DFT results

PBEsol+DMFT run on Cu₅Mo [Cmmm] finished: largest local d moment surviving at long times in the paramagnet = 0.403 μB, highest instantaneous on-site magnetic moment of the d electrons = 1.858 μB, mass enhancement factor = 1.223
HSE06 run on Fe₂MnSi₃ [Cmmm] (remark: doubtful) finished: formation energy per atom = 0.03 eV atom⁻¹
SevenNet-l3i5 (machine-learned potential) run on V3NbCo2 [P4/mmm] finished: elastic stiffness constant C11 = 221.6 GPa, elastic stiffness constant C12 = 222.0 GPa, elastic stiffness constant C13 = 210.3 GPa, elastic stiffness constant C33 = 237.1 GPa, elastic stiffness constant C44 = 59.93 GPa
TM run on Au₂Nb₃ [I4/mmm], +1% (001) biaxial strain, out-of-plane dimension fixed finished: near-Fermi-level density of states (DOS, window half-width ≈ 0.2 eV) = 0.682 states/eV per atom